First-principles data

Calculations on monoclinic LaInSeS (Pm) with RPA@r²SCAN yield an E_f of -1.55 eV atom⁻¹. Calculations on rhombohedral RbSnAs (R3m) with PBEsol+D3(BJ) yield an E_f of -0.39 eV atom⁻¹. With rev-vdW-DF2, we obtain for In2Ga2AlSb5 (I-4m2) an E_f of -0.12 eV atom⁻¹. Calculations on TaNb2C (P63/mmc) with WC (remark: doubtful: it includes the strain energy of another functional's geometry) yield an E_f of -0.27 eV atom⁻¹.